DFT results

crystal; case; theory; remark; ε(0/-1) − E_VBM, 4H-SiC [eV]
Si3≡C• dangling bond near the SiO2/4H-SiC polar-face interfaces, model 3; 0.9 Å into the 4H-SiC from its (000-1) carbon-face interface with SiO2 (interface 2); HISS; "one site in one model; the same calculation in HSE06 failed its lab check"; 2.22